{"compound": "COS on Ir(111) precovered with 0.25 ML O in fcc sites, (2×2) cell", "system": "intact molecule, surface coverage 0.98 nm^-2", "method": "vdW-DF2", "remark": "at best metastable, as a reacted form is lower in r2SCAN+rVV10", "length of the shortest adsorbate-to-surface S-Ir bond [Å]": 2.37}